[r2SCAN] monoclinic HfO2, complex formed by an Y-for-Hf substitution and a Cu interstitial (Y_Hf–Cu_i), net charge -2 e (remark: such values missed their lab check): initial-state chemical shift of the oxygen 1s binding energy for one atom 1.6 Å from the centre of the defect, referenced to the perfect lattice = -0.41 eV, initial-state chemical shift of the oxygen 1s binding energy for one atom 1.9 Å from the centre of the defect, referenced to the perfect lattice = -0.41 eV, mean initial-state O 1s binding energy shift of 2 atoms at 2.3 Å from the defect centre, relative to the pristine crystal = -0.62 eV, initial-state chemical shift of the oxygen 1s binding energy for one atom 2.6 Å from the centre of the defect, referenced to the perfect lattice = 0.26 eV, initial-state chemical shift of the oxygen 1s binding energy for one atom 3.1 Å from the centre of the defect, referenced to the perfect lattice = -0.79 eV, mean initial-state O 1s binding energy shift of 2 atoms at 3.3 Å from the defect centre, relative to the pristine crystal = -0.53 eV
[r2SCAN+rVV10//rev-vdW-DF2] the reaction CH3CH2I* → CH2CH2I* + H* on Ru(0001) precovered with 2.5 acac per nm², 1.59 nm² cell, acac: acetylacetonate (remark: the same calculation in rev-vdW-DF2 missed its lab check on clean surfaces' barriers; the barrier may be too high, as the path starts above the reactants' lowest state): transition-state energy relative to the adsorbed reactant = 2.19 eV, apparent activation energy relative to the gas-phase reactant = 0.50 eV
[rev-vdW-DF2//r2SCAN+rVV10] GaN(10-10) + 6.1 H/nm² (adsorbed on the bare surface), reaction H(g) → H(surface), 0.99 nm^2 surface supercell (remark: not checked against measurements): mean energy of reaction for building up this coverage from zero = -3.31 eV
[DD-PBE0 on HSE06 geometries] h-BN (P63/mmc), B on N's site next to interstitial H, at the measured lattice, charge 0, spin 1/2, about Cs symmetry, nucleus: B with 1 H at 1.24 Å and 3 B at 1.59 to 1.69 Å, part of the defect and with the most spin: a_iso(¹¹B) = 36.8 MHz, ¹¹B anisotropic hyperfine constant b (A∥ = a + 2b) = 32.7 MHz, nuclear quadrupole coupling constant of ¹¹B = -3.61 MHz, N↑ − N↓ in the atom's Voronoi cell = 0.416 electrons
[r2SCAN+rVV10] ZnF2(110), ligand transfer F* + SiCl(CH3)3 → Cl* + SiF(CH3)3, which hands Cl to a top Zn atom (originally bonded to 5 F), 1.65 nm² cell (remark: this method missed its lab check on barriers; a more strongly bound state lies off this path): largest cumulative energy rise from any state to a later one on the reaction and desorption pathway = 0.93 eV
[LAK on r2SCAN geometries] amorphous In-Zn oxide (In:Zn = 2:1), O atom (bonded to 2 In and 2 Zn; 2.98 Å from the defect) at interstitial H (charge -1; as a hydroxyl; nearest metals Zn at 2.3 Å, In at 2.5 Å, In at 2.7 Å, In at 2.8 Å and In at 2.9 Å) (remark: such values missed their lab check; a learned potential made the glass; it may ionize in a larger cell; metals trap two of the electrons, and in HSE06 such forms are almost never as stable as charge +1): C_Q(¹⁷O) = -1.38 MHz
[transition-state theory with Eckart tunneling on r2SCAN-D4//ωB97X-D3(BJ)] gas-phase formation of Ti(NH2)2Br2 and HBr from Ti(NH2)Br3 and NH3 by protonolysis (remark: the same calculation in ωB97M-V missed its lab check on rates): log10 of the high-pressure-limit rate constant (cm³ molecule⁻¹ s⁻¹) at 100 °C = -20.7, log10 of the high-pressure-limit rate constant (cm³ molecule⁻¹ s⁻¹) at 200 °C = -19.2, log10 of the high-pressure-limit rate constant (cm³ molecule⁻¹ s⁻¹) at 300 °C = -18.3, log10 of the high-pressure-limit rate constant (cm³ molecule⁻¹ s⁻¹) at 400 °C = -17.6
[rev-vdW-DF2] solid Fe(C10H14O2)(CO)3 (C10H14O2 has SMILES CC(=O)OC1=CC(C)(C)CC=C1), molecular crystal in the P-1 structure, primitive cell of 2 formula units (remark: this method missed its lab check on differences between like compounds; probably too high, as the crystal has no thermal expansion or disorder): ΔS_subl (T = 298 K, P = 1 bar) = 230 J/(mol K)
[harmonic transition-state theory on optB88-vdW//rev-vdW-DF2] formation of CH3CHOH* and H* from CH3CH2OH* on the Rh(111) slab with Cp preadsorbed at a surface density of 1.9 nm⁻², cell cross-section 1.57 nm^2 (remark: the same calculation in rev-vdW-DF2 missed its lab check on clean surfaces' barriers; any barrier to entering the layer is left out): log₁₀ of the reaction probability per gas-surface collision at 300 °C, without blocking by the layer = -2.6
[PBEsol ΔSCF on r2SCAN+rVV10 geometries] bare (010)-oriented β-Ga2O3 surface, surface O atom (bonded to Ga, and to Si of the adsorbate; 0.5 Å above the adsorbate-free surface's top heavy atom) beside reacted Si2Cl6 (split into Cl4Si2 (on O) and 2 × Cl (on Ga)), areal coverage of 0.73 per square nanometer (remark: its lab check passed, but had no case like this; the surface is metastable, as it has a lower form; other products may be lower): O 1s BE (vs. E_vac of the adsorbate-free surface, one-point calibration to experiment) = 537.16 eV, O 1s BE shift from the substrate signal = 0.73 eV
[DD-PBE0 on HSE06 geometries] β-SiC, Ga-for-Si substitution (GaSi), 3C polytype, charge 0, spin 1/2, about C3v symmetry, nucleus: Si with 4 C at 1.87 to 1.89 Å, 4.9 Å from the atom with the most spin, mean of 3 alike (remark: the isotropic part lacks core polarization): Fermi-contact hyperfine coupling a for silicon-29 = 3.17 MHz, ²⁹Si anisotropic HFCC A_aniso (A∥ = A_iso + 2A_aniso) = -1.96 MHz
[PBE0-D3(BJ)//ωB97X-D3(BJ)] product complex of the gas-phase ligand exchange Sc(N(CH3)2)3 + SiH2Cl2 → Sc(N(CH3)2)2Cl + SiH2ClN(CH3)2, singlet spin state (remark: not checked against measurements): H_rel (298 K, separated reactants as zero) = -227.0 kJ mol⁻¹
[HSE06] α-Al2O3, complex formed by a La-for-Al substitution and an O vacancy (LaAl–VO), charge +1, spin 1/2, about C1 symmetry, nucleus: La with 10 O at 2.15 to 3.00 Å, part of the defect, 2.99 Å from the atom with the most spin (remark: the isotropic part lacks core polarization): smallest-magnitude principal value of the ¹³⁹La hyperfine tensor = 470 MHz, middle eigenvalue of the ¹³⁹La hyperfine interaction tensor (ordered by absolute value) = 473 MHz, ¹³⁹La A-tensor principal component (largest in magnitude) = 699 MHz
[RPBE//r2SCAN+rVV10] GaAs(110) + 17.7 F/nm² (adsorbed on the bare surface), reaction HF(g) → F(surface) + 1/2 H2(g), 1.35 nm^2 surface supercell (remark: r2SCAN+rVV10 missed its lab check on metals; a rebuilt layer, which a real surface needn't reach): mean energy of reaction for building up this coverage from zero = -0.27 eV
[ωB97X-D3(BJ)] reactant complex (RC) for the ligand-exchange reaction AlH(CH3)2 + BBr3 → AlH(CH3)Br + BBr2CH3 in the gas phase, singlet spin state: d(B–C) for the bond formed by the reaction = 3.68 angstrom, Mayer bond order (MBO) of the B–C bond created during the reaction = 0.00
[r2SCAN with HSE06 band edges] HfZrO4 (P-1), interstitial Ti, an ordered alloy (remark: a lower state may be missing; less sure for a partly filled d or f shell; a charge may not be stable; the carriers may be the host's own; the host's gap may be too narrow): (−2/−1) charge transition level above the VBM = 5.13 eV, (−2/−1) charge transition level below the CBM = 0.25 eV